Computed values

| compound | system | method | remark | energy released on binding 2 free H atoms at constant charge 0 [eV] | binding energy (positive if bound) relative to 2 free H atoms (Fermi level at mid-gap of 4H-SiC) [eV] | binding energy (positive if bound) relative to 2 free H atoms (Fermi level at the CBM of 4H-SiC) [eV] |
|---|---|---|---|---|---|---|
| V_O decorated with 2 H near the interface between SiO2 and the (11-20) face of 4H-SiC | 0.6 Å into the amorphous SiO2 from interface 1 | HISS | one site in one model; the passivant doesn't stay bonded at the defect; not checked against measurements | 5.89 | 5.89 | 5.89 |